## Al$_2$GaP$_3$ (P31m, #157)
HSE06 results
calculated VBM–CBM gap: 2.4 eV

## CoFeTiSi (F$\bar{4}$3m, #216), (001)-plane biaxial strain: +1.5%
LDA results
calculated VBM–CBM gap: 0.0 eV

## Al$_3$AgCo$_2$ (P4/mmm, #123)
LDA results
calculated VBM–CBM gap: 0.0 eV

## SrZnOTe (P63mc)
SCAN results
calculated VBM–CBM gap: 2.4 eV